C49 titanium disilicide was studied in DFT (r2SCAN), where its elastic constant C<sub>44</sub> equals 130 GPa, its elastic constant C<sub>55</sub> equals 143 GPa and its elastic constant C<sub>66</sub> equals 120 GPa. CuGa5Te8 (C2) was studied in r2SCAN+rVV10, where its elastic constant C<sub>46</sub> equals 0.0 GPa. triclinic Au<sub>2</sub>InSbSe<sub>4</sub> (No. 1) was studied in r2SCAN+rVV10, where its elastic constant C<sub>11</sub> equals 28.3 GPa, its elastic constant C<sub>12</sub> equals 21.1 GPa, its elastic constant C<sub>13</sub> equals 16.8 GPa, its elastic constant C<sub>22</sub> equals 47.7 GPa, its elastic constant C<sub>23</sub> equals 24.4 GPa and its elastic constant C<sub>33</sub> equals 27.6 GPa. monoclinic NiNbO<sub>4</sub> (No. 13) was studied in r2SCAN+U, where its elastic constant C<sub>44</sub> equals 65.9 GPa, its elastic constant C<sub>55</sub> equals 90.6 GPa, its elastic constant C<sub>66</sub> equals 32.8 GPa, its elastic constant C<sub>15</sub> equals 5.8 GPa, its elastic constant C<sub>25</sub> equals -29.1 GPa and its elastic constant C<sub>35</sub> equals -29.8 GPa. Within r2SCAN+rVV10, SrAgScTe3 (P21/m) is found to have an elastic constant C<sub>44</sub> of 24.5 GPa, an elastic constant C<sub>55</sub> of 17.0 GPa, an elastic constant C<sub>66</sub> of 36.0 GPa, an elastic constant C<sub>15</sub> of -6.7 GPa, an elastic constant C<sub>25</sub> of -1.1 GPa and an elastic constant C<sub>35</sub> of 4.9 GPa. monoclinic Ta<sub>5</sub>Cr (No. 12) was studied in DFT (r2SCAN), where its elastic constant C<sub>46</sub> equals -2.9 GPa. orthorhombic HfNbAs (No. 62) was studied in DFT (r2SCAN), where its elastic constant C<sub>11</sub> equals 288 GPa, its elastic constant C<sub>12</sub> equals 148 GPa, its elastic constant C<sub>13</sub> equals 83.4 GPa, its elastic constant C<sub>22</sub> equals 252 GPa, its elastic constant C<sub>23</sub> equals 115 GPa and its elastic constant C<sub>33</sub> equals 314 GPa. Within r2SCAN+rVV10, C14H12CuN8S2 (C2/c) is found to have an elastic constant C<sub>46</sub> of 0.3 GPa. tetragonal CaMnPdGe<sub>2</sub> (No. 119) was studied in DFT (r2SCAN), where its elastic constant C<sub>11</sub> equals 142 GPa, its elastic constant C<sub>12</sub> equals 45.7 GPa, its elastic constant C<sub>13</sub> equals 60.9 GPa, its elastic constant C<sub>33</sub> equals 160 GPa, its elastic constant C<sub>44</sub> equals 51.8 GPa and its elastic constant C<sub>66</sub> equals 41.7 GPa. Within r2SCAN+rVV10, Ba5TeS4 (C2/m) is found to have an elastic constant C<sub>46</sub> of -9.6 GPa. monoclinic Ca<sub>2</sub>Ir<sub>2</sub>Sn (No. 15) was studied in DFT (r2SCAN), where its elastic constant C<sub>46</sub> equals 2.0 GPa. Within DFT (r2SCAN), orthorhombic Ca<sub>2</sub>Ga<sub>2</sub>O<sub>5</sub> (No. 46) is found to have an elastic constant C<sub>11</sub> of 214 GPa, an elastic constant C<sub>12</sub> of 125 GPa, an elastic constant C<sub>13</sub> of 97.2 GPa, an elastic constant C<sub>22</sub> of 252 GPa, an elastic constant C<sub>23</sub> of 75.2 GPa and an elastic constant C<sub>33</sub> of 246 GPa. AgHgSI (Pmma) was studied in r2SCAN+rVV10, where its elastic constant C<sub>44</sub> equals 2.4 GPa, its elastic constant C<sub>55</sub> equals 11.9 GPa and its elastic constant C<sub>66</sub> equals 12.2 GPa. monoclinic Ag<sub>2</sub>Sn<sub>3</sub>Se<sub>4</sub> (No. 12) was studied in r2SCAN+rVV10, where its elastic constant C<sub>11</sub> equals 67.2 GPa, its elastic constant C<sub>12</sub> equals 41.8 GPa, its elastic constant C<sub>13</sub> equals 30.5 GPa, its elastic constant C<sub>22</sub> equals 80.1 GPa, its elastic constant C<sub>23</sub> equals 24.7 GPa and its elastic constant C<sub>33</sub> equals 55.1 GPa. Within DFT (r2SCAN), orthorhombic Mg<sub>5</sub>Sb (No. 65) is found to have an elastic constant C<sub>11</sub> of 62.2 GPa, an elastic constant C<sub>12</sub> of 32.3 GPa, an elastic constant C<sub>13</sub> of 38.8 GPa, an elastic constant C<sub>22</sub> of 67.0 GPa, an elastic constant C<sub>23</sub> of 33.9 GPa and an elastic constant C<sub>33</sub> of 58.3 GPa. Cs2CeCl6 (P-3m1) was studied in r2SCAN+rVV10, where its elastic constant C<sub>11</sub> equals 32.5 GPa, its elastic constant C<sub>12</sub> equals 12.3 GPa, its elastic constant C<sub>13</sub> equals 10.6 GPa, its elastic constant C<sub>33</sub> equals 29.0 GPa, its elastic constant C<sub>44</sub> equals 8.4 GPa and its elastic constant C<sub>14</sub> equals 0.0 GPa.